Simulation summary

According to r²SCAN, an O atom (bonded to 2 In and 1 Zn; 2.98 Å from the defect) at an O vacancy holding one H (charge -1; as H on metal; the missing O was bonded to 2 In, 1 Ga and 1 Zn; nearest metals Zn at 2.1 Å, Ga at 2.2 Å, In at 2.6 Å, Ga at 3.2 Å and In at 3.2 Å) in low-density a-InGaZnO$_4$ (ρ = 4.75 g/cm³) (remark: not checked against measurements; a learned potential made the glass; it may ionize in a larger cell; metals trap two of the electrons, and in HSE06 such forms are almost never as stable as charge +1; includes a lasting rearrangement of the glass; without the cell's charged background, about 0.2 eV higher per unit of positive charge; with the core hole its sign may differ) has an initial-state O 1s binding-energy shift (relative to its element's mean in the defect-free film) of -0.06 eV and an initial-state O 1s binding-energy shift (relative to the same atom without the defect) of -0.02 eV.